When the (110) facet of Al2GeSe in #122 is calculated with r²SCAN+rVV10, the ionization potential is 5.20 eV.
We ran DD-RSH-CAM with spin-orbit coupling on chalcopyrite ZnSnP2 in I-42d and found that its calculated energy by which the lowest direct gap exceeds the band gap with the DD-RSH-CAM functional is 0.00 eV.
When PbSn2WSe5 in #7 is calculated with HSE06+D3, the formation enthalpy is -0.53 eV atom⁻¹.
When GdLuGaAlO6 in I41/a is calculated with HSE, the calculated E_g^dir is 5.62 eV, the theoretical density is 7.32 g/cm³ and the E_hull (compound itself excluded from the hull) is 9 meV atom⁻¹.
When BaLa2Cu2O7 in #139 is calculated with r²SCAN (remark: the crystal is unstable), the energy cost of O2 loss is 1.39 eV per molecule.
When RbV18S4 in #123 is calculated with r²SCAN (remark: the magnetic order is undecided), the largest site-resolved magnetic moment is 0.82 μB, the μ_0M is 0.02 T and the magnitude of the spin polarisation of the Fermi-level density of states is 16 %.
We ran r²SCAN on SnIrBr5 in P21/c (no spin) and found that its volume is 34.7 Å3/atom.
We ran r²SCAN on Y2Zn3N4 in #11 and found that its shear modulus of elasticity is 75 GPa and its Young's modulus E is 192 GPa.
We ran r²SCAN on LaMg2TaO6 in #86 and found that its high-frequency relative permittivity is 4.10, its lowest Γ-point optical vibrational wavenumber is 57 cm^-1 and its max. Gamma-point phonon frequency (incl. LO/TO splitting) is 761 cm^-1.
When SrPbBi2 in P4/mmm is calculated with r²SCAN+rVV10, the theoretical density is 9.37 g/cm³, the E_hull (compound itself excluded from the hull) is 38 meV atom⁻¹, the crystal binding energy relative to isolated atoms is 3.04 eV atom⁻¹ and the DOS(E_F) is 0.58 per eV per atom.
When K2SrTh4Mg6P6N4S in #139 is calculated with r²SCAN+rVV10, the shear modulus of elasticity is 33 GPa and the Young's modulus E is 83 GPa.
When LuSc3Al8 in #160 is calculated with r²SCAN, the spin polarization of the current (negative for minority spin) is 0.00 %, the minimum plasma frequency over all directions is 3.93 eV, the intraband plasma frequency maximised over crystal directions is 4.04 eV, the ρλ product is 14.7 10⁻¹⁶ Ω m², the resistivity × electron MFP, best axis is 14.4 10⁻¹⁶ Ω m² and the resistivity scaling figure of merit ρ_0 × λ (worst axis) is 15.3 10⁻¹⁶ Ω m².